First-principles data

Crystal  Space group  Case  Method  Remark  E<sub>form</sub> [eV/atom]  experiment
SrTiO<sub>3</sub>  P4mm  -  r2SCAN  -  -3.46  SrTiO3 (Pm-3m): formation enthalpy -398.9 kcal/mol, or -3.46 eV/atom
CoPd<sub>3</sub>SiGe<sub>3</sub>  Pm  -  revTPSS  doubtful: it includes the strain energy of another functional's geometry  -0.49  -
cubic InN  -  -  PBE  -  0.09  InN (wurtzite, P63mc): formation enthalpy -4.6 kcal/mol (298 K)
K<sub>3</sub>Co<sub>2</sub>Cl<sub>7</sub>  I4/mmm  -  LDA  doubtful: it includes the strain energy of another functional's geometry  -1.33  -
ZrNiGe<sub>2</sub>Si<sub>2</sub>  C2  -  PBE  doubtful: it includes the strain energy of another functional's geometry  -0.09  -
Ca<sub>3</sub>Ti<sub>2</sub>VO<sub>9</sub>  Cmcm  -  PBE+U  -  -3.27  -
Pb<sub>2</sub>HfTiO<sub>6</sub>  Fm-3m  -  SevenNet-l3i5 (machine-learned potential)  -  -2.42  -
TiCoCu<sub>2</sub>  Pmmm  -  PW91  doubtful: it includes the strain energy of another functional's geometry  -0.01  -
Pt<sub>3</sub>Fe<sub>2</sub>Ni  Pmm2  -  r2SCAN  doubtful: it includes the strain energy of another functional's geometry  -0.25  -
GeV<sub>2</sub>C<sub>2</sub>Sn  P3m1  -  PBE  -  0.48  -
pilsenite (Bi<sub>4</sub>Te<sub>3</sub>)  -  -  PBE+D3(BJ)  -  -0.17  -
SrSiP<sub>2</sub>  P3m1  -  r²SCAN+rVV10  -  -0.24  -
BiSbSeTe<sub>2</sub>  -  free-standing 2D crystal  PBEsol  doubtful: it includes the strain energy of another functional's geometry  -0.20  -
wurtzite AlN  P63mc  -  PET-OMAD-S (machine-learned potential)  -  -1.49  formation enthalpy -318.2 kJ/mol (hexagonal)
CaZnZr<sub>2</sub>O<sub>6</sub>  P4/mmm  -  PBE  -  -2.52  -
Fe3PtB2  Fmm2  -  PBE  doubtful: it includes the strain energy of another functional's geometry  -0.18  -